PBEsol on r2SCAN geometries gives the model's only W atom bonded to nine W, one Hf and one O in the electrode in a stack of amorphous HfO2 film with W(110) top and bottom electrodes and 6.2 × 10¹⁴ cm⁻² of extra oxygen (remark: atoms' shifts narrowly missed their lab check; one small model of the interface; the stack has a lower, rebuilt form) a W 4f initial-state BE shift from the mean line within the electrode of -0.02 eV.
PBEsol on r2SCAN geometries gives the model's only W atom bonded to seven W and three O in the electrode in a stack of amorphous Al2O3 between W(110) electrodes with 6.2 more O per nm² (remark: atoms' shifts narrowly missed their lab check; one small model of the interface; the stack has a lower, rebuilt form) a W 4f initial-state BE shift from the mean line within the electrode of 0.63 eV.